Computed values

TiNi2B2C in I4/mmm, no. 139 | r2SCAN meta-GGA | formation energy: -0.3 eV/atom